Calculated properties

compound  case  theory  remark  minimum Hf–O bond length [angstrom]  maximum Hf–O bond length [angstrom]  Hf(surface)-F(adsorbate) bond distance [angstrom]
clean m-HfO2(001)  surface Hf atom (bonded to 5 O, and to F of the adsorbate; 0.9 Å below the adsorbate-free surface's top heavy atom; one of 2 alike) beside reacted F2 (split into 2 × F (on Hf)), at a coverage of 0.95/nm²  r2SCAN+rVV10  the surface is metastable, as it has a lower form; other products may be lower  1.96  2.26  2.17